* HfPdBi (P-62m): r2SCAN E_f -0.19 eV/atom